Compound  Symmetry  Functional  Calcium electric field gradient (V<sub>zz</sub>) [×10²¹ V/m²]  Ca-site field-gradient asymmetry parameter  Ca quadrupolar coupling constant C<sub>Q</sub> (absolute value) [MHz]  Frequency of the uppermost Ca NQR line [MHz]
UCa$_{2}$Cs$_{3}$Se$_{6}$  #12  r2SCAN+rVV10  0.77  0.28  0.757  0.161